DFT results

1. Mg3UN4 (space group I4/mmm): r²SCAN energy above the ground-state hull 0.0 meV/atom, cohesive energy (E_coh) 5.03 eV atom⁻¹, volumetric mass density 6.67 g/cm3, formation enthalpy with spin-orbit coupling -1.339 eV atom⁻¹
2. RuIr2 (space group P-3m1): r²SCAN optical dielectric constant (real part, 633 nm) -27, dielectric loss factor ε″ at 633 nm wavelength 42
3. tetragonal calcium cobalt ruthenium phosphide (CaCoRuP2) (space group I-4m2): r²SCAN intensity reflection coefficient at 450 nm 46 %, intensity reflection coefficient at 550 nm 49 %, intensity reflection coefficient at 633 nm 46 %, intensity reflection coefficient at 650 nm 47 %
4. rhombohedral MgTi2Fe8Ga intermetallic (space group R3m): r²SCAN average volume of magnesium atoms by Bader partitioning 5.4 Å3, average volume of titanium atoms by Bader partitioning 11.0 Å3, average volume of iron atoms by Bader partitioning 14.3 Å3, average volume of gallium atoms by Bader partitioning 15.1 Å3